Computed values

We ran r²SCAN molecular dynamics on the recoil ejection of SiF from the surface of pristine Si(100) in the p(2×2) buckled-dimer reconstruction after an uptake of 1.7 F atoms nm⁻² (single trajectory, recoil energy 8.285 eV, whole SiF group kicked along the outward surface normal, 3 Si–Si bonds to the surface, group's Si atom 1.51 Å below the topmost atom, 1.18 nm² cell, 0 K) and found that its largest force drawing SiF back toward the surface is 4.43 eV/Å, its Δz of SiF at F_max is 1.02 Å, its polar angle of the SiF flight direction upon escape from the surface is 16 degrees, its lateral kinetic energy of SiF as it clears the surface is 0.09 eV, its internal (rotational + vibrational) kinetic energy of the ejected SiF as it comes clear is 0.13 eV and its slab kinetic energy as SiF clears the surface is 0.62 eV.